| crystal | symmetry | method | shear modulus G [GPa] | E [GPa] |
|---|---|---|---|---|
| Bi2MnScO6 | C2/c | DFT-r2SCAN | 61 | 152 |
| MgCoNi | Amm2 | DFT-r2SCAN | 60 | 156 |